DFT results

Crystal; Space group; Method; Remark; C44 [GPa]; Poisson's ratio from the Hill-averaged bulk and shear moduli; Longitudinal acoustic velocity (polycrystalline average) [km s⁻¹]; Isotropic aggregate V_S [km s⁻¹]; θ_D from elastic constants [K]
Sc2Si3Ge; R-3m; MACE-MPA-0 (machine-learned potential); doubtful: the cell is unstable against strain in DFT; 26.76; 0.346; 5.345; 2.595; 335.3